According to LAK on r²SCAN geometries, an O atom (neighbours Ga at 1.80 Å (which has 3 O), Ga at 1.83 Å (4 O), Zn at 2.01 Å (4 O); 2.52 Å from the defect) at an O vacancy (charge +1; the missing O was bonded to 3 Ga; nearest metals Ga at 1.9 Å, Ga at 1.9 Å, Ga at 2.2 Å, Ga at 2.9 Å and Zn at 3.4 Å) in amorphous InGaZnO4 cooled from the melt at 3 K/ps (remark: a learned potential made the glass; this form is never the stable one in HSE06) has a net s spin on the atom (in its PAW sphere) of 0.005 electrons and a net p spin on the atom (in its PAW sphere) of 0.067 electrons.